Calculated properties

TaNi5 in C2/m was studied in DFT-r2SCAN, where its mean distance from the Ni site to its 12 nearest neighbours equals 2.530 Å.
Ni4NbWAl6 in C2/m was studied in DFT-r2SCAN, where its mean distance from the Ni site to its 12 nearest neighbours equals 2.647 Å.
Ni2AgAu in P2/m was studied in DFT-r2SCAN, where its mean distance from the Ni site to its 12 nearest neighbours equals 2.720 Å.